Simulation summary

| compound | theory | enthalpy of reaction at 298 K [eV] |
|---|---|---|
| the reaction 4/3 AlH3(N(CH3)3)(g) + MoBr4(g) → Mo(s) + 4/3 AlBr3(g) + 4/3 N(CH3)3(g) + 2 H2(g) | CCSD(T) with measured sublimation enthalpies | -4.19 |